At the DD-RSH-CAM level, phosphorus in an interstitial position (P_{i}) in cubic Al8SbAs7 (#216) (alloy with ordered site occupancies) (remark: the guest may have taken a host atom's site) shows a shortest P–Al bond length, q = +3 of 2.42 Å.